[GGA-PBE] hexagonal barium metatitanate (P6_3/mmc, hexagonal), -1% axial strain in the [1-100] direction: lattice constant a = 5.724 Å, lattice constant c = 14.08 Å, density = 5.781 g/cm³, mean distance to the nearest neighbour = 2.147 Å, shortest distance from Ti to its first shell of neighbours = 1.959 Å, longest distance from Ti to its first shell of neighbours = 2.011 Å [experimental value: unstrained BaTiO3 (hexagonal, P63/mmc): a = 5.735, c = 14.05 Å, density = 5.806 g/cm³]
[GGA-PBEsol] orthorhombic Mn2Fe3 (Fmmm, orthorhombic), -2.4% axial strain in the [010] direction: lattice constant a = 2.825 Å, lattice constant b = 3.826 Å, lattice constant c = 19.71 Å, density = 8.652 g/cm³, mean distance to the nearest neighbour = 2.376 Å, shortest distance from Mn to its first shell of neighbours = 2.374 Å
[r²SCAN] orthorhombic Ga3PSb2 (Imm2, orthorhombic), (010) in-plane biaxial strain of -2.4%: lattice constant a = 4.077 Å, lattice constant b = 12.69 Å, lattice constant c = 5.751 Å, density = 5.398 g/cm³, mean distance to the nearest neighbour = 2.436 Å, shortest distance from Ga to its first shell of neighbours = 2.351 Å
[GGA-PBE] RuCo2PdSi8 (P4/mmm), at 2 GPa: lattice constant a = 3.784 Å, lattice constant c = 11.74 Å, density = 5.431 g/cm³, mean distance to the nearest neighbour = 2.336 Å, shortest distance from Si to its first shell of neighbours = 2.288 Å, longest distance from Si to its first shell of neighbours = 2.676 Å
[GGA-PBEsol] monoclinic Al2GeSiO7 (Cm, monoclinic) (remark: doubtful): lattice constant a = 6.353 Å
[GGA-PBE] In2Ga5P7 (R3m), +1.5% biaxial strain in the (0001) plane: lattice constant a = 4.042 Å, lattice constant c = 68.08 Å, density = 4.112 g/cm³, mean distance to the nearest neighbour = 2.412 Å, shortest distance from Ga to its first shell of neighbours = 2.376 Å, longest distance from Ga to its first shell of neighbours = 2.450 Å
[GGA-PBEsol] HfSn2SiO8 (Cmm2), -1.5% uniaxial strain along [010]: lattice constant a = 6.547 Å, lattice constant b = 6.471 Å, lattice constant c = 6.200 Å, density = 7.232 g/cm³, mean distance to the nearest neighbour = 1.904 Å, shortest distance from Si to its first shell of neighbours = 1.806 Å
[GGA-PBEsol] CoNi3Ge2Si2 (Pm), +0.5% biaxial strain in the (001) plane: lattice constant a = 5.318 Å, lattice constant b = 3.275 Å, lattice constant c = 5.694 Å, density = 7.308 g/cm³, mean distance to the nearest neighbour = 2.291 Å, shortest distance from Ge to its first shell of neighbours = 2.320 Å